According to r2SCAN+rVV10, BC18O2F15 [P-1] has a computed Eg of 3.8 eV.

According to r2SCAN+rVV10, BaCHF2 [P-3] has a computed Eg of 4.0 eV.

According to r2SCANh, Mg16IrAs7N24 [Pm] has a computed Eg of 1.9 eV.

At the HSE06 level, AgCu2AsS4 [I-42m] shows a computed Eg of 1.5 eV.

At the HSE06+D3 level, Cu2CdSnTeSe3 [Cm] shows a computed Eg of 0.8 eV.

According to HSE06, MgZnGaS3Cl [P21/c] has a computed Eg of 3.9 eV.

According to HSE06, BeSb2 [C2/c] has a computed Eg of 0.6 eV.

At the HSE06 level, Th3Rh3Sb4 [I-43d] shows a computed Eg of 0.0 eV.

At the r2SCAN+rVV10 level, TaReO6 [P4/n] shows a computed Eg of 1.3 eV.

At the HSE06 level, Li3In17N18 [Pm] shows a computed Eg of 0.8 eV.

According to HSE06, Ca9Sc2O12 [C2/m] has a computed Eg of 5.3 eV.

At the HSE06 level, Rb7BaSbTe3 [Immm] shows a computed Eg of 1.4 eV.